monoclinic Hf₅ScN₄ (C2/m) / r²SCAN / magnetic moment: 0.00 μB/atom
tetragonal MnGe₂ (I4/mcm) / r²SCAN / density: 7.28 g/cm³ / energy above competing phases: 172 meV/atom / cohesive energy: 3.59 eV/atom / states at Fermi level: 0.46 per eV per atom
orthorhombic CuPrSrSe₃ (Pnma) / r2SCAN+rVV10 / shear modulus: 28 GPa / Young's modulus: 71 GPa
orthorhombic Ga₃Cu₂Hf₂ (Cmcm) / r²SCAN / bulk modulus: 136 GPa
rhombohedral magnesium cyanamide (R3̄m) / HSE (remark: or more) / least vertical distance from the electrons' band to the next, near its edge, in HSE06: 3 eV
orthorhombic Al₂NiEr (Cmcm) / r²SCAN / shear modulus: 66 GPa / Young's modulus: 164 GPa
hexagonal IrRu (P6̄m2) / r²SCAN / formation energy: -0.03 eV/atom
PtCuIn4 (P4/mmm), (101) surface / r²SCAN / work function: 4.13 eV